Calculated properties

Q: What does HSE06 give for F on O's site next to Zr on Y's site in cubic Y2O3 [Ia-3] (charge +1, spin 1/2, on the Y site with 6 O at a mean 2.28 Å, about C1 symmetry, nucleus: O with 1 Zr at 2.25 Å and 3 Y at 2.29 to 2.34 Å, 2.25 Å from the atom with the most spin)?
A: The isotropic ¹⁷O hyperfine coupling a is -8.74 MHz, the axial ¹⁷O hyperfine coupling b (A∥ = a + 2b) is -1.84 MHz, the net spin on the atom (in its Voronoi cell) is 0.016 electrons, the net s spin on the atom (in its PAW sphere) is 0.001 electrons and the net p spin on the atom (in its PAW sphere) is 0.006 electrons.

Task: estimate the r2SCAN on HSE06 geometries result for calcium at the zirconium position neighboring nitrogen at the oxygen position (Ca_Zr–N_O) in monoclinic zirconia (charge +2, spin 1/2, on the O site with 3 Zr at a mean 2.09 Å, about C1 symmetry, nucleus: O with 1 N at 1.37 Å and 3 Zr at 2.27 to 2.39 Å, 1.37 Å from the atom with the most spin) (remark: in a test radical the isotropic part was over 25% off the all-electron value).
Answer: isotropic ¹⁷O hyperfine coupling a -20.8 MHz and axial ¹⁷O hyperfine coupling b (A∥ = a + 2b) -21.4 MHz

Task: estimate the DD-PBE0 on HSE06 geometries result for titanium at the hafnium position neighboring the nitrogen interstitial (Ti_Hf–N_i) in m-hafnium oxide (charge +2, spin 1/2, about C1 symmetry, nucleus: O with 1 N at 1.36 Å, 1 Ti at 2.22 Å and 2 Hf at 2.29 to 2.40 Å, 1.36 Å from the atom with the most spin).
Answer: isotropic ¹⁷O hyperfine coupling a -13.9 MHz, axial ¹⁷O hyperfine coupling b (A∥ = a + 2b) -22.3 MHz, quadrupole coupling eQVzz/h of ¹⁷O -11.6 MHz and net spin on the atom (in its Voronoi cell) 0.116 electrons

Task: estimate the r2SCAN on HSE06 geometries result for lead at the silicon position (Pb_Si) in alpha-quartz silica [P3221] (charge -1, spin 1/2, about C1 symmetry, nucleus: O with 1 Si at 1.58 Å and 1 Pb at 2.10 Å, 2.1 Å from the atom with the most spin) (remark: in a test radical the isotropic part was over 25% off the all-electron value).
Answer: isotropic ¹⁷O hyperfine coupling a -72.5 MHz and axial ¹⁷O hyperfine coupling b (A∥ = a + 2b) -17.7 MHz

Task: estimate the r2SCAN on HSE06 geometries result for carbon at the aluminum position neighboring carbon at the oxygen position (C_Al–C_O) in alpha-alumina (charge 0, spin 1/2, about C1 symmetry, nucleus: O with 4 Al at 1.83 to 2.00 Å, 2.6 Å from the atom with the most spin) (remark: in a test radical the isotropic part was over 25% off the all-electron value).
Answer: isotropic ¹⁷O hyperfine coupling a -32.9 MHz and axial ¹⁷O hyperfine coupling b (A∥ = a + 2b) -9.48 MHz

Task: estimate the r2SCAN on HSE06 geometries result for C on O's site next to Sn on Ga's site in beta-Ga2O3 [C2/m] (charge 0, spin 1/2, on the Ga site with 6 O at a mean 2.00 Å and the O site with 3 Ga at a mean 1.87 Å, about Cs symmetry, nucleus: O with 4 Ga at 1.89 to 2.09 Å, 2.98 Å from the atom with the most spin, mean of 2 alike) (remark: this charge is never the stable one; in a test radical the isotropic part was over 25% off the all-electron value).
Answer: isotropic ¹⁷O hyperfine coupling a -4.22 MHz and axial ¹⁷O hyperfine coupling b (A∥ = a + 2b) -1.44 MHz

Q: What does DD-PBE0 on HSE06 geometries give for magnesium at the hafnium position neighboring a missing oxygen atom (Mg_Hf–v_O) in ordered Hf0.5Zr0.5O2 [Pc] (polar orthorhombic phase, Hf and Zr in alternate (001) planes, charge -1, spin 1/2, on the O site with 2 Hf and 1 Zr at a mean 2.11 Å, about C1 symmetry, nucleus: O with 1 Hf at 2.07 Å and 2 Zr at 2.07 to 2.17 Å, 4.21 Å from the atom with the most spin)?
A: The isotropic ¹⁷O hyperfine coupling a is -13.3 MHz, the axial ¹⁷O hyperfine coupling b (A∥ = a + 2b) is -1.82 MHz, the quadrupole coupling eQVzz/h of ¹⁷O is -1.20 MHz and the net spin on the atom (in its Voronoi cell) is 0.028 electrons.

Q: What does DD-PBE0 on HSE06 geometries give for titanium at the hafnium position neighboring a missing oxygen atom (Ti_Hf–v_O) in tetragonal HfSiO4 (hafnium silicate) [I41/amd] (charge -1, spin 1/2, about Cs symmetry, nucleus: O with 1 Si at 1.64 Å, 1 Hf at 2.09 Å and 1 Ti at 2.21 Å, 2.21 Å from the atom with the most spin)?
A: The isotropic ¹⁷O hyperfine coupling a is 2.72 MHz, the axial ¹⁷O hyperfine coupling b (A∥ = a + 2b) is -0.71 MHz and the net spin on the atom (in its Voronoi cell) is 0.002 electrons.

Q: What does DD-PBE0 on HSE06 geometries give for Os on Ti's site in rutile TiO2 [P42/mnm] (charge 0, spin 1, about D2h symmetry, nucleus: O with 3 Ti at 1.90 to 1.99 Å, 5.39 Å from the atom with the most spin, mean of 4 alike)?
A: The isotropic ¹⁷O hyperfine coupling a is -0.30 MHz, the axial ¹⁷O hyperfine coupling b (A∥ = a + 2b) is -0.26 MHz and the net spin on the atom (in its Voronoi cell) is 0.003 electrons.